DFT results

GGA-PBEsol predicts that the (010) surface of SnS (Pnma) (4.0 Å film) has an ionization potential of 5.16 eV. Experimentally, SnS (Pnma) has an ionisation energy of 4.71 eV (single crystal, 300 K, XPS).